zinc-blende GaAs, defect pair of an As-on-Ga antisite and a Ga-on-As antisite, charge -1, spin 1/2, about C3v symmetry, nucleus: As with 3 Ga at 2.46 Å and 1 As at 2.52 Å, with the most spin, mean of 3 alike | HSE06 (remark: this charge is never the stable one; the isotropic part lacks core polarization; in a test radical the isotropic part was over 25% off the all-electron value) | smallest-magnitude principal value of the ⁷⁵As hyperfine tensor 223 MHz | arsenic-75 hyperfine tensor eigenvalue with the middle absolute value 226 MHz | arsenic-75 hyperfine tensor eigenvalue with the largest absolute value 361 MHz